Simulation summary

α-cristobalite SiO2(101) with 4.9 single silanols per nm², band of the bend of OH bonded to Si (one mode per cell) at the reacting site after the step Zr-O-H* + Hf(NMe2)4 → Zr-O-Hf(NMe2)3* + HNMe2 (earlier: ZrCl4 binds at O-H and loses Cl as HCl, then H2O replaces the grafted group's Cl with OH, releasing HCl (three times)), 1.6 nm² cell
functional: r2SCAN+rVV10
remark: such values missed their lab check in r2SCAN+rVV10; the product may have lower forms
harmonic frequency: 1309 cm⁻¹

β-Si3N4(0001) with NH2 and NH coverages of 6.0 and 6.0 nm⁻², band of the umbrella of CH3 bonded to N (4 modes per cell) at the reacting site before the step N-Hf(NH2)(NMe2)2* + NH3 → N-Hf(NH2)2(NMe2)* + HNMe2 (earlier: Hf(NMe2)4 binds at N-H and loses NMe2 as HNMe2, then NH3 replaces the grafted group's NMe2 with NH2, releasing HNMe2), 1.5 nm² surface cell
functional: PBEsol
remark: such values missed their lab check in r2SCAN+rVV10
harmonic band position averaged over modes with intensities as weights: 1372 cm⁻¹

amorphous InGaZnO4 with 6.9 OH per nm², band of the skeletal bend at Al bonded to C and three O (the lower in wavenumber of 2 such; 2 modes per cell) at the reacting site before the step O-AlMe(OiPr)* + H2O → O-Al(OH)(OiPr)* + CH4 (earlier: AlMe2(OiPr) monomer binds at O-H and loses Me as CH4), 1.2 nm² cell
functional: r2SCAN+rVV10
remark: such values missed their lab check in r2SCAN+rVV10; one small patch, and a learned potential made the glass
harmonic band position averaged over modes with intensities as weights: 440 cm⁻¹
harmonic band position after H → D exchange: 408 cm⁻¹

otherwise H-passivated (111) surface of Si, band of the twist of SiH2 bonded to Cl and Si (one mode per cell) at the reacting site after the step SiH2Cl2(g) → SiH2Cl* + Cl* (at two neighbouring top atoms (bare Si and bare Si)), 1.2 nm² surface cell
functional: r2SCAN+rVV10
remark: the product may have lower forms
harmonic frequency: 696 cm⁻¹
harmonic band position after H → D exchange: 500 cm⁻¹

Ru(0001) with a (2×2) O adlayer at quarter-monolayer coverage in hcp hollows, band of the Ru-O stretch of O bonded to C and three Ru (2 modes per cell) at the reacting site after the step MeOH → OMe* + H* (MeOH dissociates at a bond to H), 1.0 nm² surface cell
functional: rev-vdW-DF2
remark: such values missed their lab check in r2SCAN+rVV10; the product may have lower forms
harmonic band position averaged over modes with intensities as weights: 338 cm⁻¹